Calculated properties

1. Al5P2As2Sb [Imm2]: DFT-PBEsol transverse wave speed cT in a polycrystalline solid 3.381 km/s, elastic-constant Debye temperature TD 393.9 K
2. Cd3HgZn2Te5Se [Cm]: Stillinger-Weber (force field) transverse wave speed cT in a polycrystalline solid 1.821 km/s, elastic-constant Debye temperature TD 193.3 K
3. In2Al2GaN4As [Imm2]: DFT-PBEsol transverse wave speed cT in a polycrystalline solid 3.324 km/s, elastic-constant Debye temperature TD 456.1 K
4. MgZn5Te2Se4 [Cm]: DFT-PBEsol transverse wave speed cT in a polycrystalline solid 2.075 km/s, elastic-constant Debye temperature TD 237.3 K
5. Sr2EuAl [P4mm]: HISS transverse wave speed cT in a polycrystalline solid 1.969 km/s, elastic-constant Debye temperature TD 185.6 K
6. CaHg3F8 [Pm-3m]: PET-MAD-S 1.6 (machine-learned potential) transverse wave speed cT in a polycrystalline solid 1.799 km/s, elastic-constant Debye temperature TD 250.5 K
7. ordered InP0.5Sb0.5 [C2/m]: BEEF-vdW transverse wave speed cT in a polycrystalline solid 1.723 km/s, elastic-constant Debye temperature TD 195.2 K
8. Be2CdSe2Te [Cmc21]: DFT-PBEsol transverse wave speed cT in a polycrystalline solid 2.407 km/s, elastic-constant Debye temperature TD 287.3 K